Mg2NbN3 in Cc was studied in DD-r2SCANH with spin-orbit coupling, where its excess of the least direct gap over the band gap by DD-r2SCANH equals 0.22 eV.
Within DFT-r2SCAN, LiCd2 in I4/mmm is found to have a volume of 19 Å³/atom.
Within DFT-r2SCAN, O6Ra2ThTi in Fm-3m, no. 225 is found to have a density of 8.64 g/cm³, an energy above competing phases of 67 meV/atom and a cohesive energy of 6.48 eV/atom.
BN2Sc in R-3m, no. 166 was studied in DFT-r2SCAN, where its density equals 2.96 g/cm³, its energy above competing phases equals 226 meV/atom and its cohesive energy equals 6.50 eV/atom.
B3Bi2O10P in P1, no. 1 was studied in DFT-r2SCAN, where its magnetic moment equals 0.0 μB/atom.
Zr3Ti3B2S4 in P3m1 was studied in DFT-r2SCAN, where its Young's modulus equals 269 GPa.
Within r2SCAN+U, CoFe4GaO8 in R3m, no. 160 is found to have a density of 5.28 g/cm³ and an energy above competing phases of 18 meV/atom.
Within r2SCAN+D4, AgScSe2 in R-3m, no. 166 is found to have a magnetic moment of 0.0 μB/atom.
Within DFT-r2SCAN, sodium monosilicide (NaSi) in C2/c, no. 15 is found to have an electronic permittivity by r2SCAN of 7.72.
Rb2AgHgF6 in I4/mmm was studied in DFT-r2SCAN, where its largest atomic moment equals 0.53 μB, its magnetisation equals 0.06 T and its lead of parallel spins over the best other order equals 1 meV per magnetic atom.
AsPdRh in P-62m, no. 189 was studied in DFT-r2SCAN, where its volume equals 15 Å³/atom.
Within DFT-r2SCAN, NaCuZnTe2 in P3m1 is found to have a volume of 26 Å³/atom.